Simulation summary

compound; space group; case; functional; remark; density of states within about 0.2 eV of the Fermi energy [states/eV per atom]
GaSnBi; I4mm; (110) surface plane, t_film = 12.2 Å; MVS; doubtful; 0.405
WPd2Ag; P4/mmm; (110) surface plane, t_film = 3.9 Å; HSE12s; -; 0.505